Q: What does r2SCAN+rVV10 on r2SCAN geometries give for an excess Ag atom in non-crystalline Na2Si2O5 (charge state +1, E_F at midgap, averaged over the lowest-energy site of each cell) (remark: not checked against measurements; a learned potential made the glass)?
A: The solution energy with bulk silver as the reference state is 1.39 eV and the solution energy with a gas-phase Ag atom as reference is -1.78 eV.

Task: estimate the PBEsol on rescaled r2SCAN geometries result for one F atom captured by the Si monovacancy in cubic RuSi in Pm-3m (F adjacent to 8 Ru and 6 Si, including the cost of creating the vacancy, HF as F source with H2 as by-product, elemental reservoir for the removed Si) (remark: not checked against measurements).
Answer: dissolution energy neglecting zero-point vibrations 3.22 eV and energy of dissolution (r2SCAN ZPVE included) 3.14 eV

Q: What does PBE0-D3(BJ) on r2SCAN+rVV10 geometries give for one CH4 molecule in hydrogenated amorphous silicon, with 10% H (modelled as H12Si108) (at one cell's lowest site, centred 2.51 Å from the nearest atom of the undisturbed glass, closest contact H to H 2.25 Å) (remark: not checked against measurements; a learned potential made the glass)?
A: The ΔE_sol (free gas → dissolved state, negative if exothermic) is -0.25 eV.

Task: estimate the DD-PBE0 on r2SCAN geometries result for an extra Na atom in amorphous MgAl2O4 (charge +1, Fermi level at mid-gap, mean over cells' lowest sites) (remark: not checked against measurements; a learned potential made the glass).
Answer: solution energy with a gas-phase Na atom as reference -2.92 eV